Computed values

Calculations on gaseous PbI2 with PBE0-D3(BJ) yield a R(Pb-I), central atom-ligand of 2.804 Å, a central Pb atomic charge from intrinsic atomic orbitals of 0.52 e and a QTAIM atomic charge q(Pb) at the central atom of 0.89 e.